First-principles data

## fluorinated monoclinic HfO<sub>2</sub>(-111) surface (18.3 F/nm²), C atom (bonded to 3 H and Si; one of 3 alike) of intact adsorbed SiMe3(OMe), at a coverage of 0.76/nm²
HSE06 ΔSCF on r2SCAN+rVV10 geometries results
remark: not checked against measurements; the surface is metastable, as it has a lower form; a bond of the surface opens
core-level C 1s binding-energy shift (relative to C bonded to 3 H and Si in gaseous SiMe3(OMe)): 1.09 eV